Computed values

- gas-phase ligand exchange NbCp(CO)4 + AlCl3 → NbCl(CO)4 + AlCpCl2: ωB97M-V//ωB97X-D3(BJ) (remark: not checked against measurements) reaction enthalpy at 298 K 158.7 kJ/mol, Gibbs energy of reaction at 100 °C and 1 bar 151.6 kJ/mol, Gibbs energy of reaction at 200 °C and 1 bar 149.7 kJ/mol, Gibbs energy of reaction at 300 °C and 1 bar 147.8 kJ/mol, Gibbs energy of reaction at 400 °C and 1 bar 145.8 kJ/mol
- amorphous Ga-Zn oxide (Ga:Zn = 2:1), O atom (bonded to 1 Ga and 3 Zn; 2.41 Å from the defect) at an O vacancy with one H 2.3 Å away (charge -1; as H on metal; the missing O was bonded to 2 Ga and 1 Zn; the metals nearest to the vacant site are Zn at 1.2 Å, Ga at 1.7 Å, Ga at 2.5 Å, Ga at 3.0 Å and Ga at 3.1 Å): DFT (r2SCAN) (remark: such values missed their lab check; a learned potential made the glass; metals trap two of the electrons) quadrupole coupling C_Q of ¹⁷O -3.84 MHz, field-gradient asymmetry η 0.87
- association complex formed by ScH2Cl and AlH3 in the gas phase before they exchange ligands to yield ScH3 and AlH2Cl, singlet: r2SCAN-D4//ωB97X-D3(BJ) (remark: not checked against measurements) enthalpy at 298 K relative to the separated reactants -196.1 kJ/mol
- the gas-phase protolysis PtF6 + CH3OH → Pt(CH3O)F5 + HF: transition-state theory with Eckart tunneling on PBE0-D3(BJ)//ωB97X-D3(BJ) (remark: the same calculation in ωB97M-V missed its lab check on rates; in ωB97M-V at 300 °C it's limited by collisions, so only an upper bound; overstated, as the saddle lies below the reactants; strong spin-orbit coupling is left out) log10 of the rate constant in cm³ molecule⁻¹ s⁻¹ (100 °C, high-pressure limit) -9.5, log10 of the rate constant in cm³ molecule⁻¹ s⁻¹ (200 °C, high-pressure limit) -9.6, log10 of the rate constant in cm³ molecule⁻¹ s⁻¹ (300 °C, high-pressure limit) -9.9, log10 of the rate constant in cm³ molecule⁻¹ s⁻¹ (400 °C, high-pressure limit) -10.1
- hafnium(IV) oxide (space group #29), nitrogen–nitrogen defect pair (N_O–N_O), in its lowest form at each charge: DFT (r2SCAN) (remark: the supercell may bias an open shell's anisotropy; not checked against measurements) slope of the formation energy with tensile biaxial strain in the (001) plane (charge +1, Fermi level at the valence band top) -62 meV/%, slope of the formation energy with tensile strain under uniaxial stress along [100] (charge +1, Fermi level at the valence band top) 22 meV/%
- a-InGaZnO4 at a low density of 5.24 g/cm³, O atom (bonded to 2 Ga and 1 Zn; 3.85 Å from the defect) at interstitial H (charge +1; as a hydroxyl; nearest metals Ga at 2.4 Å, In at 2.6 Å, Zn at 2.7 Å, Ga at 2.9 Å and Zn at 3.4 Å): DFT (r2SCAN) (remark: not checked against measurements; a learned potential made the glass; without the cell's charged background, about 0.2 eV higher per unit of positive charge; with the core hole its sign may differ) initial-state O 1s binding-energy shift (relative to its element's mean in the defect-free film) -0.06 eV, initial-state O 1s binding-energy shift (relative to the same atom without the defect) 0.01 eV
- reaction Ni(EtCp)2* → Ni(cyclo[C(CHCH3)CHCHCHCH])(EtCp)* + H* on Al/Ni-terminated NiAl(110) precovered with 11.0 H per nm², 1.64 nm² cell: harmonic transition-state theory on optB88-vdW//rev-vdW-DF2 (remark: the same calculation in rev-vdW-DF2 missed its lab check on clean surfaces' barriers; may be too fast, as any rise to the separated fragments isn't counted) log10 of the forward rate constant in s⁻¹ (200 °C) 2.0, log10 of the forward rate constant in s⁻¹ (300 °C) 3.8, log10 of the forward rate constant in s⁻¹ (400 °C) 5.1, log10 of the reaction probability per collision from the gas (300 °C, if the layer doesn't block it) -6.1
- added Ga atom in a-TiO2, Fermi level at mid-gap: r2SCAN+rVV10 on r2SCAN geometries (remark: not checked against measurements; a learned potential made the glass) most stable charge state 3 e
- monoclinic ZrO2 (space group P21/c), Ge on Zr's site next to Sc on Zr's site, charge 0, spin 1/2, about C1 symmetry, nucleus: Sc with 6 O at 2.05 to 2.28 Å, part of the defect, 2.85 Å from the atom with the most spin: DD-PBE0 on HSE06 geometries (remark: transition-metal guests' couplings missed their lab check; a lower, rearranged state exists) isotropic ⁴⁵Sc hyperfine coupling a 0.86 MHz, axial ⁴⁵Sc hyperfine coupling b (A∥ = a + 2b) 1.40 MHz
- pristine Co(0001), surface Co atom (bonded to 9 Co, and to 2 O of the adsorbate; 0.3 Å above the adsorbate-free surface's top heavy atom) beside the adsorbed product of the step O2 → O* + O* (O2 dissociates at its O-O bond), coverage 1.19 per nm²: RPBE ΔSCF on r2SCAN+rVV10 geometries (remark: its calibration, in a metal, may not carry over; the product may have lower forms; about the mean of a spin-split line) core-level Co 2p3/2 binding energy (from the Fermi level, calibrated to one measured line) 778.30 eV
- reaction HCOOH* → HCO* + OH* on Ru(10-15) precovered with 2.4 Me-amd per nm², 1.69 nm² cell, Me-amd: N,N'-dimethylacetamidinate: optB88-vdW//rev-vdW-DF2 (remark: the same calculation in rev-vdW-DF2 missed its lab check on clean surfaces' barriers; any barrier to entering the layer is left out) energy of the transition state relative to the gas-phase reactant -0.66 eV
- (NH2 + H)/AlN(10-10) at a coverage of one NH2 on each surface Al and one H on each surface N, reaction N-H* + BCl3 → N-BCl2* + HCl (first ligand exchange), 0.93 nm² cell: r2SCAN+rVV10 (remark: this method missed its lab check on barriers; the path ends above the lowest product, and the step's own rise may be far lower) overall barrier (largest rise from any state to a later one, desorption included) 1.32 eV
- pristine Cu(111), C atom (bonded to N and 3 C) of intact adsorbed tBuNH2, coverage 1.14 per nm²: r2SCAN on r2SCAN+rVV10 geometries (remark: the hole is probably overscreened in this small cell) Bader charge of C (with the core hole, counting its charge) -0.72 e, adsorbate's gain of Bader electrons with the core hole (which overstates the charge transfer) 0.36
- zinc monoxide, lithium–vacancy defect pair (Li_Zn–V_Zn), charge -1, spin 1, about C1 symmetry, nucleus: Zn with 4 O at 1.95 to 1.97 Å, 1.97 Å from the atom with the most spin, the higher in isotropic coupling's size of 2 such: r2SCAN on HSE06 geometries (remark: the isotropic part lacks core polarization) isotropic ⁶⁷Zn hyperfine coupling a -11.9 MHz, axial ⁶⁷Zn hyperfine coupling b (A∥ = a + 2b) -1.20 MHz
- non-crystalline In–Ga–Zn oxide with [In]:[Ga]:[Zn] = 5:1:6, O atom (bonded to 1 Ga and 2 Zn; 3.20 Å from the defect) at interstitial H (charge +1; as a hydroxyl; nearest metals Ga at 2.6 Å, In at 2.7 Å, In at 2.8 Å, In at 2.9 Å and Zn at 3.3 Å): HSE06 on r2SCAN geometries (remark: such values missed their lab check; a learned potential made the glass) quadrupole coupling C_Q of ¹⁷O 5.26 MHz
- non-crystalline In-Zn oxide of metal composition In:Zn = 1:5, O atom (bonded to 1 In and 3 Zn; 3.43 Å from the defect) at an O vacancy with one H 2.2 Å away (charge -1; as H on metal; the missing O was bonded to 4 Zn; the metals nearest to the vacant site are Zn at 1.6 Å, Zn at 1.6 Å, Zn at 1.9 Å, Zn at 2.3 Å and Zn at 3.4 Å): DFT (r2SCAN) (remark: such values missed their lab check; a learned potential made the glass; it may ionize in a larger cell; metals trap two of the electrons, and in HSE06 such forms are almost never as stable as charge +1) quadrupole coupling C_Q of ¹⁷O 1.68 MHz, field-gradient asymmetry η 0.74